NiAu8 (I4/mmm), -1% uniaxial strain along [100]
functional: GGA-PBEsol
volume: 16.3 Å³/atom

Rb2KNb3O9 (P3m1, #156)
functional: GGA-PBEsol
computed band gap: 2.29 eV

VMoPt8 (P4/m, #83)
functional: r²SCAN
formation energy: -0.33 eV/atom

Au2NiSn (P4/nmm, #129)
functional: PET-OMat-S (machine-learned potential)
volume: 17.2 Å³/atom

Li2SiWO6 (R-3, #148), R-3 ordered phase, 100% dissimilar pairs
functional: GGA-PBEsol
electron effective mass: 1.16 m_e

CdHg3Mg4S2Se6 (Cm, #8), uniaxial [010] strain of -1%
functional: GW (G0W0@r2SCAN)
computed smallest direct gap: 1.126 eV

NaAgZnSnS4 (I-4)
functional: TASK
computed band gap: 2.14 eV

Fe2Co2Ni (R3m)
functional: EAM (force field)
shear modulus (Hill average): 47.22 GPa
Young's modulus (Hill average): 127.8 GPa
elastic constant C11: 256.1 GPa
elastic constant C12: 108.3 GPa
elastic constant C13: 76.44 GPa
elastic constant C33: 275.8 GPa

AgInSn (F-43m, #216)
functional: PET-OMat-S (machine-learned potential)
shear modulus (Hill average): 10.03 GPa
Young's modulus (Hill average): 28.14 GPa
elastic constant C11: 56.38 GPa
elastic constant C12: 44.14 GPa
elastic constant C44: 13.96 GPa
Poisson's ratio (Hill average): 0.403

Ti5W4 (P-3m1, #164)
functional: r²SCAN
computed band gap: 0.00 eV

Mn5Si2Al (I4/mmm, #139), at the lattice parameters of Mn5Ga2Al
functional: PBEsol+DMFT
largest lasting moment of a d shell in the paramagnet: 2.608 μB
largest instantaneous moment of a d shell: 3.025 μB

FeP4 (C2221)
functional: r2SCAN+rVV10
formation energy: -0.35 eV/atom

ZrSe3 (zirconium triselenide) (Cmcm, #63), at 1 gigapascals
functional: DFT-LDA
remark: doubtful: the gap is so narrow that the bands may be crossed or inverted
computed smallest direct gap: 0.407 eV

TiZr3S4Se4 (P3m1, #156)
functional: optB88-vdW+SOC
density of states within about 0.4 eV of the Fermi level: 0.458 states/eV per atom

CoPtSi (P63/mmc)
functional: GGA-PBEsol
volume: 12.2 Å³/atom

Ba2ScAuO6 (Fm-3m, #225)
functional: GGA-PBEsol
volume: 13.5 Å³/atom

CsAsH (C2/m, #12)
functional: PET-MAD-S 1.6 (machine-learned potential)
shear modulus (Hill average): 6.68 GPa
Young's modulus (Hill average): 16.72 GPa
Poisson's ratio (Hill average): 0.252
longitudinal speed of sound in a polycrystal: 2.259 km/s
transverse speed of sound in a polycrystal: 1.301 km/s
elastic Debye temperature: 139.5 K

YScTaNbO8 (P2, #3), uniaxial [100] strain of +2%
functional: GGA-PBEsol
energy relative to the unstrained cell: 2.532 meV/atom
uniaxial stress, positive in tension: 3.537 GPa

Nb2MoGe2 (P4/mbm)
functional: PET-OMAD-S (machine-learned potential)
lowest optical phonon at the zone centre (negative if imaginary): 95.95 cm⁻¹

Ag5CuO2Te (P4/mmm)
functional: GGA-PBEsol
computed band gap: 0.00 eV

Al3GaBP5 (Cm, #8)
functional: HSE
shortest distance from B to its first shell of neighbours: 1.985 Å
longest distance from B to its first shell of neighbours: 2.152 Å

Sr3Ga3Ge2TaO14 (P321, #150)
functional: HSE
lattice constant a: 8.417 Å
lattice constant c: 5.118 Å
density: 5.405 g/cm³
mean distance to the nearest neighbour: 1.891 Å

NbIrAgAl (P42/mmc, #131)
functional: PET-OMat-S (machine-learned potential)
remark: without LO-TO splitting
highest zone-center phonon: 323 cm-1

Ni5PbSi (P4/mmm, #123), at the lattice parameters of Ni5GeSi
functional: GGA-PBEsol
density of states within about 0.2 eV of the Fermi level: 0.209 states/eV per atom